Simulation summary

Q: What does r2SCAN+rVV10 give for Ru5Co4Ni (P4/mmm)?
A: The magnetic moment is 1.28 μ_B/atom.

Q: What does r2SCAN give for NaLaVO4 (I4mm)?
A: The magnetic moment is 0.14 μ_B/atom.

Task: estimate the PBEsol result for Mn3Cu3ZnAl5 (P4mm) (-0.8% uniaxial strain along [100]).
Answer: magnetic moment 0.53 μ_B/atom

Task: estimate the PBEsol result for infinite-layer CaCoO2 (P4/mmm, #123).
Answer: magnetic moment 0.50 μ_B/atom

Q: What does PBE+rVV10L give for FeMnO3 (R-3)?
A: The magnetic moment is 0.20 μ_B/atom.

Task: estimate the PBEsol result for SrCaRu2O6 (Amm2, #38) (+0.8% [001] uniaxial strain) (remark: doubtful: the k-mesh, or the interpolation on it, may be too coarse).
Answer: magnetic moment 0.03 μ_B/atom

Q: What does PBEsol give for LaBiFe2O6 (R32, #155) (moments aligned ferromagnetically)?
A: The magnetic moment is 0.58 μ_B/atom.

Task: estimate the LDA result for Co4AlSi (P-6m2).
Answer: magnetic moment 0.23 μ_B/atom

Task: estimate the PBE0 result for RbMnH3 (Pm-3m).
Answer: magnetic moment 0.00 μ_B/atom

Task: estimate the PBEsol result for rhodochrosite (manganese carbonate) ((10-10) in-plane biaxial strain of -1%).
Answer: magnetic moment 0.00 μ_B/atom

Q: What does PBE+U give for Cs2Cu3MnO4 (Ibam, #72)?
A: The magnetic moment is 0.60 μ_B/atom.

Q: What does WC give for NaNdZr2O6 (Fm-3m, #225)?
A: The magnetic moment is 0.30 μ_B/atom.